Ti2SnPtS8 in P3m1, neutral S vacancy (site 1 of 8), 36-atom cell
functional: r²SCAN+rVV10
calculated widest gap near the Fermi level: 0.226 eV
calculated gap between filled and empty levels: 0.000 eV

YSc5AlN7 in Cm, P substituting for N (site 2 of 7), 1 in 14
functional: rev-vdW-DF2
calculated widest gap near the Fermi level: 0.218 eV
calculated gap between filled and empty levels: 0.218 eV

Rb2VF4 in I4/mmm, point defect v_{F}^0 (next to 2 V), simulation box of 28 atoms
functional: HSE06
calculated widest gap near the Fermi level: 1.676 eV
calculated gap between filled and empty levels: 1.676 eV
net spin moment of the cell: 1 μB
largest spin moment on one atom: 2.521 μB

MgCd2ZnTe4 in Pm, point defect Al_{Zn}, 1 of 4 replaced
functional: r2SCAN
calculated widest gap near the Fermi level: 1.333 eV
calculated gap between filled and empty levels: 0.000 eV

Ga8Te4SeS3 in Pm
functional: HSE06+D3(BJ)
calculated widest gap near the Fermi level: 1.271 eV
calculated gap between filled and empty levels: 1.271 eV

CdIn2SnO6 in R3
functional: HSE06
calculated widest gap near the Fermi level: 2.568 eV
calculated gap between filled and empty levels: 2.568 eV

FrYO2 in P63/mmc, point defect N_{O}, 1 of 16 replaced
functional: HSE06
remark: doubtful
calculated widest gap near the Fermi level: 1.958 eV

CuSn2GaO4 in C2/m, F substituting for O (next to 1 Ga and 3 Sn), 1 in 16
functional: HSE06
calculated widest gap near the Fermi level: 0.822 eV
calculated gap between filled and empty levels: 0.000 eV